Computed values

(100) silicon with a 2×1 dimer reconstruction and every dimer atom singly Cl-terminated, etch step (*Ge)2(*SiCl)SiCl + HCl(g) → (*Ge)(*SiCl)SiCl2 + *GeH (HCl breaking the Si-Ge back bond; Ge in place of two of the site's Si neighbours), lateral cell size: 1.18 nm² by transition-state theory on r2SCAN+rVV10 (remark: this method missed its lab check on barriers) => log10 of the rate of crossing the barrier in s⁻¹ (from the gas at 1 Torr, per free site, 25 °C) -22.4, log10 of the rate of crossing the barrier in s⁻¹ (from the gas at 1 Torr, per free site, 250 °C) -11.6, log10 of the rate of crossing the barrier in s⁻¹ (from the gas at 1 Torr, per free site, 600 °C) -5.7, log10 of the rate constant of crossing the barrier in s⁻¹ (from the adsorbed state, 25 °C) -16.4, log10 of the rate constant of crossing the barrier in s⁻¹ (from the adsorbed state, 250 °C) -4.7
the gas-phase dissociation CFCl3 → CFCl2 + Cl by r2SCAN-D4//ωB97X-D3(BJ) (remark: not checked against measurements) => bond dissociation energy at 0 K 3.03 eV
CF₃CHCHC(CF₃)O adsorbed on the Al-terminated θ-CuAl₂(001) surface by optB88-vdW//rev-vdW-DF2 (remark: the same calculation in rev-vdW-DF2 missed its lab check) => adsorption energy (negative if bound) -3.53 eV, formation energy (against H2O(g), CH4(g), HF(g) and H2(g)) 5.85 eV
isolated neutral Ne–Ga atom pair, lowest state found, head-on (180° c.m. scattering), c.m. energies by scalar-relativistic r2SCAN (remark: not checked against measurements) => distance of closest approach (at 1000 eV) 0.4238 Å, distance of closest approach (at 3000 eV) 0.2781 Å
reaction Rh(acac)(cod)* → Rh(cod)* + acac* on Rh(111) precovered with 0.6 acac per nm², 1.57 nm² cell, acac: acetylacetonate, cod: 1,5-cyclooctadiene by optB88-vdW//rev-vdW-DF2 (remark: the same calculation in rev-vdW-DF2 missed its lab check on clean surfaces' barriers; DFT didn't follow the whole path; the clean surface's value is doubtful) => energy of the transition state less that on the clean surface, both relative to the gas -0.04 eV
ZnO (P63mc) with Mo on 6.25% of the Zn sites (2.6×10²¹ cm⁻³), periodic array of neutral dopants, at the undoped r2SCAN lattice, no spin-orbit coupling by TASK on r2SCAN geometries (remark: not checked against measurements; dopant states pin the Fermi level, so the carrier count is an estimate) => dopant scattering potential for electrons (rms matrix element times cell volume, between states 0.60 Å⁻¹ apart and 1.05 eV from the band edge) 41 eV Å³
amorphous 1:1:4 indium-gallium-zinc oxide, O atom (of a hydroxyl; neighbours Zn at 1.99 Å (which has 4 O), Zn at 2.04 Å (5 O), Zn at 2.14 Å (5 O); H at 0.984 Å; 0.98 Å from the defect) at interstitial H (charge +1; as a hydroxyl; nearest metals Zn at 2.3 Å, Zn at 2.4 Å, Zn at 2.4 Å, Zn at 2.6 Å and Zn at 2.7 Å) by r2SCAN with half a core hole (remark: such values missed their lab check; a learned potential made the glass; includes a lasting rearrangement of the glass) => shift of the onset of the O K-edge absorption (relative to the same atom without the defect) 2.13 eV, shift of the centroid of the O K-edge absorption (relative to the same atom without the defect) 0.92 eV
AlN, interstitial C, total spin moment of 1 μB in the -1 charge state and 0 μB in the -2 charge state, with a metastable structure in the -2 charge state by DD-r2SCAN (remark: such barriers missed their lab check, and real ones can be far lower) => classical capture barrier from the configuration-coordinate curves (electron capture at charge -1) 0.03 eV, Marcus capture barrier (electron capture at charge -1) 0.02 eV
clean copper (100) surface, ordered monolayer of the phosphonic acid C6H7O3P (R-PO(OH)2 → RPO3H* + ½ H2, R = phenyl), 5.26 × 10¹⁴ molecules/cm², 2 per cell by r2SCAN+rVV10 on rev-vdW-DF2 geometries (remark: not checked against measurements; a proton has passed between the heads, so the equation gives their average form) => reaction energy per molecule (from the uncoated surface and the gas, negative if favourable) -2.11 eV
gas-phase reaction Zr(OtBu)4 + HF → ZrF(OtBu)3 + tBuOH by PBE0-D3(BJ) => magnitude of the transition state's imaginary frequency 130 cm-1, F-H distance in the transition state (breaking bond) 1.059 Å, Zr-O distance in the transition state (breaking bond) 2.091 Å, O-H distance in the transition state (forming bond) 1.305 Å, Zr-F distance in the transition state (forming bond) 2.402 Å
bare (0001)-oriented β-Si₃N₄ surface, surface Si atom (bonded to 3 N, and to C of the adsorbate; 0.2 Å below the adsorbate-free surface's top heavy atom) beside intact adsorbed InMe3, surface coverage 0.67 nm⁻² by r2SCAN ΔSCF on r2SCAN+rVV10 geometries (remark: its lab check passed, but had no case like this; the surface is metastable, as it has a lower form; partly dissociated, with a bond stretched by over 18%; at best metastable, as a reacted form is lower) => core-level Si 2p3/2 binding energy (from the vacuum level of the adsorbate-free surface, calibrated to one measured line) 106.06 eV, core-level Si 2p3/2 binding-energy shift (relative to the substrate's own line) -0.75 eV, initial-state part of the Si 2p3/2 shift (relative to the substrate's own line) -0.77 eV, final-state (screening) part of the Si 2p3/2 shift (relative to the substrate's own line) 0.02 eV
isolated neutral H–Ru atom pair, lowest state found, referenced to the free atoms by scalar-relativistic MP2 (remark: not checked against measurements) => interaction energy (0.05 Å apart) 8339.3 eV, interaction energy (0.07 Å apart) 5215.7 eV, interaction energy (0.1 Å apart) 3046.3 eV, interaction energy (0.125 Å apart) 2109.1 eV, interaction energy (0.15 Å apart) 1529.6 eV, interaction energy (0.2 Å apart) 894.4 eV
first transition state in the aqueous cleavage of the Si-O bond of Si(OH)2-O in the ring Si(OH)2O(Si(OH)2O)2 (a cluster model of strained SiO2) by water (helped by H3PO4), 3 further explicit waters, etchant at 1 mol/L, associative path; at this point: Si-O forms by ωB97M-V/SMD//B3LYP-D4 => Si-O Wiberg bond order (bond to the leaving group) 0.64, intrinsic atomic orbital charge on the central Si 1.91 e, intrinsic atomic orbital charge on the leaving O -1.03 e, Si-O Wiberg bond order (forming bond) 0.21
H-covered NiAl(110) at a coverage of 17.3 H atoms/nm², starting from the clean surface, reaction 1/2 H2(g) → H(surface), in-plane supercell area: 0.92 nm2 by RPBE//r2SCAN+rVV10 (remark: r2SCAN+rVV10 missed its lab check) => mean reaction energy (from zero up to this coverage) 0.01 eV, mean reaction energy (from 13.0 per nm² up to this coverage) 0.14 eV
decomposition of a surface-bound C6 chain to 2 CCC adsorbates on aluminum-terminated Al₃Ti(110), chain-C6: a chain of bare carbon atoms by r2SCAN+rVV10//rev-vdW-DF2 (remark: the same calculation in rev-vdW-DF2 missed its lab check; the surface itself rearranges) => activation barrier from the adsorbed reactant 0.30 eV
lone Cs adatom on a suspended h-BN sheet, one layer thick, with a tetravacancy of one N and its three neighbours, its 6 edge atoms replaced by O by r2SCAN+rVV10 (remark: not checked against measurements) => barrier to pass through the sheet from where it lands 1.72 eV
vapor-phase conversion of Pt(CH₃)₂(CO)₂ and AlCl₃ into Pt(CH₃)Cl(CO)₂ and Al(CH₃)Cl₂ by exchange of ligands by ωB97M-V//ωB97X-D3(BJ) (remark: not checked against measurements) => reaction enthalpy at 298 K 36.5 kJ/mol, Gibbs energy of reaction at 100 °C and 1 bar 30.5 kJ/mol, Gibbs energy of reaction at 200 °C and 1 bar 29.1 kJ/mol, Gibbs energy of reaction at 300 °C and 1 bar 27.7 kJ/mol, Gibbs energy of reaction at 400 °C and 1 bar 26.4 kJ/mol
hydrogenated a-SiCN containing 39 atom % H (Si₃₆N₂₂C₂₈H₅₄ supercell), reaction Si-CH3 + NH3 → Si-NH2 + CH4 of one molecule with one Si-CH3 bond, for a single bond of 1.87 Å chosen as representative, the attacked Si having 2 N and 2 C nearest neighbours and the leaving C having 3 H and 1 Si at 110°, 111° and 113° to the bond, molecule adjacent prior to reaction by r2SCAN+rVV10 (remark: the glass is a bond-switching model) => distance from the attacked Si to the leaving C 1.88 Å, distance from the attacked Si to the molecule's N 3.44 Å, distance from the molecule's N to the transferred H 1.02 Å, distance from the leaving C to the transferred H 3.80 Å
the gas-phase reaction Ga(nPr)3 → Ga(nPr)2 + nPr by PBE0-D3(BJ) => Ga-C distance to the leaving ligand in the reactant 1.978 Å, total Wiberg-Mayer bond order to the leaving ligand 0.86, relaxed force constant of the bond that breaks 213 N/m, Bader charge on the leaving ligand in the reactant -0.43 e, electronic dissociation energy to unrelaxed fragments 338 kJ/mol
o-phase Hf₀.₅Zr₀.₅O₂(100) on an amorphous SiO₂ layer, O atom (bonded to 1 H at 0.97 Å, 1 Hf at 2.08 Å and 1 Zr at 2.20 Å; bonded to the added H; 3.2 Å into the orthorhombic Hf0.5Zr0.5O2 from the interface) at interstitial H (charge +1; 2.2 Å into the orthorhombic Hf0.5Zr0.5O2 from the interface) in a stack by DFT-HSE06 (remark: one small model of the interface; the alloy is an ordered stand-in) => intrinsic-atomic-orbital (IAO) charge of O (ground state) -0.76 e
bare Ru(0001), surface Ru atom (bonded to 9 Ru, and to 2 C of the adsorbate; 0.2 Å above the adsorbate-free surface's top heavy atom) beside intact adsorbed 1,3-dimethylimidazol-2-ylidene, coverage 0.99 per nm² by PBEsol ΔSCF on r2SCAN+rVV10 geometries (remark: its lab check passed, but had no case like this) => core-level Ru 3d5/2 binding energy (from the Fermi level, calibrated to one measured line) 279.71 eV, core-level Ru 3d5/2 binding-energy shift (relative to the substrate's own line) -0.28 eV
Tl-substituted In₂O₃ (Ia-3, 3.12% of In atoms replaced, dopant density 9.5×10²⁰ cm⁻³), periodically repeated neutral dopants, site with 6 O neighbors and point symmetry 2, r2SCAN lattice constants of the pristine host, no SOC by TASK on r2SCAN geometries (remark: not checked against measurements; another form is close in energy, and other methods may prefer it) => band velocity relative to the undoped band's (corrected for the array's band folding, conduction band, at the level that one electron per dopant would reach) 0.94, spectral weight kept by the unfolded band (conduction band, at the level that one electron per dopant would reach) 82 %, share of the band on Tl (conduction band, at the level that one electron per dopant would reach) 15 %, share of the band on the replaced atom before doping (conduction band, at the level that one electron per dopant would reach) 1.7 %
hydroxylated (-111) face of monoclinic-phase HfO₂ with singly coordinated OH at 2.3 nm⁻² and bridging OH at 2.3 nm⁻², band of the Hf-O stretch of O bonded to two Hf (mixed with the skeletal bend at Hf bonded to two Cl and two O; one mode per cell) at the reacting site after the step O-H* + O-HfCl3* → (O)2HfCl2* + HCl (earlier: HfCl4 binds at O-H and loses Cl as HCl), slab model with a cell area of 1.3 nm² by rev-vdW-DF2 (remark: the product may have lower forms) => mean length of the stretching bonds 2.036 Å
amorphous 2:2:1 indium-gallium-zinc oxide, O atom (bonded to 2 Ga and 1 Zn; 3.76 Å from the defect) at interstitial H (charge +1; as a hydroxyl; nearest metals Ga at 2.3 Å, Zn at 2.5 Å, Zn at 2.9 Å, In at 3.0 Å and In at 3.1 Å) by DFT-r2SCAN (remark: such values missed their lab check; a learned potential made the glass) => quadrupole coupling C_Q of ¹⁷O 5.07 MHz, field-gradient asymmetry η 0.33
the aqueous cleavage of the Si-O bond of Si(OSiH3)2F-OSiH3 (a cluster model of SiO2) by NH2O⁻, 3 further explicit waters, etchant at 1 mol/L, associative path by ωB97M-V/C-PCM//B3LYP-D4 (remark: this method missed its lab check) => Gibbs energy barrier at 25 °C (largest rise from the reactants or any minimum reached first) 66.4 kJ/mol, log10 of the Eyring rate per bond in s⁻¹ (25 °C, 1 mol/L of etchant) 1.2
dissociation of an isolated TaO(OH)₃ molecule into Ta(OH)₃ and O⁻ upon capture of a free electron by B2GP-PLYP-D3(BJ)//ωB97X-D3(BJ) (remark: not checked against measurements) => thermochemical threshold energy at 0 K 6.79 eV
C15 Al₂Lu, cell and coordinates from the r²SCAN meta-GGA by DFT-r2SCAN => ballistic conductance per area (across the (001) plane) 0.519 ×10¹⁵ S/m², ballistic conductance per area (across the (110) plane) 0.534 ×10¹⁵ S/m², ballistic conductance per area (across the (111) plane) 0.540 ×10¹⁵ S/m²
F⁻ attack on a Si(OH)₃-OSiH₃ cluster representing SiO₂ with Si–O bond rupture in aqueous medium, 4 added explicit waters, c(etchant) = 1 mol/L, along the associative path by ωB97M-V/SMD//B3LYP-D4 (remark: this method missed its lab check) => Gibbs energy barrier at 25 °C (largest rise from the reactants or any minimum reached first) 55.7 kJ/mol, log10 of the Eyring rate per bond in s⁻¹ (25 °C, 1 mol/L of etchant) 3.0, log10 of the second-order Eyring rate constant per bond in L mol⁻¹ s⁻¹ (25 °C, dilute limit) 3.0
amorphous SiO2 with 4.1 OH per nm², carrying the product of O-H* + Mo(PhEt)2 → O-Mo(PhEt)(PhEt·H)*, H2 adsorbed, 1.45 nm² surface unit cell, gas-phase pressure of 10 Pa by transition-state theory on HSE06-D3(BJ)//r2SCAN+rVV10 (remark: not checked against measurements; one patch of a glass that a learned potential made; the precursor's own reaction is doubtful; the slab has a lower form) => log10 of the equilibrium fractional coverage by the intact molecule, ignoring reactions (250 °C) -7.5
amorphous 1:1:2 indium-gallium-zinc oxide, O atom (bonded to 1 In, 1 Ga and 2 Zn; to 1 In, 1 Ga and 1 Zn without the defect; 3.74 Å from the defect) at an O vacancy holding two H (charge 0; as two H on metals; the missing O was bonded to 2 In and 2 Zn; nearest metals Zn at 2.1 Å, Zn at 2.2 Å, In at 2.2 Å, In at 2.5 Å and Zn at 3.5 Å) by DFT-r2SCAN (remark: not checked against measurements; a learned potential made the glass; with the core hole its sign may differ) => initial-state O 1s binding-energy shift (relative to its element's mean in the defect-free film) 0.11 eV, initial-state O 1s binding-energy shift (relative to the same atom without the defect) 0.30 eV
one added water molecule (whole or as two hydroxyls) in amorphous Ga-Zn oxide (Ga:Zn = 1:5), at a site beside a void where it rests at charge 0 as two hydroxyls, with O bonded to Zn at 1.94 Å, Zn at 2.01 Å, Zn at 2.36 Å, and O bonded to Zn at 2.12 Å, Zn at 2.13 Å, Zn at 2.14 Å by DD-PBE0 (remark: a learned potential made the glass; not checked against measurements, and a related check on crystals missed; one site in one model) => energy as two hydroxyls less that as the whole molecule -0.77 eV
beta-Ga2O3 (C2/m), As on O's site, on the O site with 3 Ga neighbours at a mean 1.91 Å, net spin 0 μB at charge +3 and 1 μB at charge +2, in a metastable form at charge +3 by DFT-HSE06 (remark: it has rearranged away from the named sites; one charge is never the lowest (negative U); the host also self-traps holes; from an extrapolated curve; such barriers missed their lab check, and real ones can be far lower) => Marcus capture barrier (hole capture at charge +2) 0.05 eV